Computed values

compound	space group	case	theory	remark	formation energy [eV atom⁻¹]
thiospinel Ni2FeS4	-	-	DFT (PBEsol)	-	-0.5
Ni5HfAs	P4/mmm, #123	-	r2SCAN meta-GGA	-	-0.4
PdFe	Pmma, #51	-	MACE-MPA-0 (machine-learned potential)	-	0.0
Al4FeSc2Si2	I4/mmm, #139	-	revTPSS	-	-0.5
MoZrSi2C4	P3m1, #156	-	MACE-MPA-0 (machine-learned potential)	doubtful: it relaxed to a cell whose proportions differ from the given one's by over 8%	0.1
SnTiPb2O6	Pmm2, #25	-	DFT (PBEsol)	-	-1.9
Ge2Bi2S5	P3m1, #156	ordering with P3m1 symmetry, 21% of pairs unlike	DFT-LDA	doubtful: it includes the strain energy of another functional's geometry	-0.4
FeBaSeO6	P312, #149	-	mBEEF	-	-1.7
ZnPb3Se3Te	Pm, #6	-	r²SCAN+rVV10+SOC	doubtful: it includes the strain energy of another functional's geometry	-0.4
InGa6P3As4	R3m	-	r2SCAN meta-GGA	-	-0.4
In2Cu3	Fddd, #70	-	r2SCAN meta-GGA	-	0.2
TaLaO4	P-4m2, #115	-	SevenNet-0 (machine-learned potential)	-	-3.0